At the r2SCAN shifted to the HSE06 gap level, BiBrMoO4 [C2/m] shows a nb(589 nm) of 2.13, a RI at 589 nm (along c) of 2.27 and an index of refraction for 589 nm light polarized perpendicular to the bc-plane of 2.36.
At the r2SCAN+U shifted to the HSE06 gap level, CsF6K2Ti [P21/c] shows a long-wavelength refractive index of 1.45, an electronic part of the relative permittivity (εel) of 2.11, an index of refraction n for 589 nm light of 1.46, a Δn(λ → ∞) of 0.009, a birefringence at 589 nm of 0.009 and an Abbe value of 77.